According to r²SCAN, an O atom (bonded to 1 In, 1 Ga and 2 Zn; 3.59 Å from the defect) at an O vacancy (charge +2; the missing O was bonded to 1 In, 1 Ga and 2 Zn; nearest metals Zn at 1.9 Å, Ga at 2.1 Å, Zn at 2.5 Å, In at 3.0 Å and Ga at 3.1 Å) in amorphous form of InGaZnO₄ (remark: such values missed their lab check; a learned potential made the glass) has a quadrupole coupling C_Q of ¹⁷O of 2.62 MHz and a field-gradient asymmetry η of 0.28.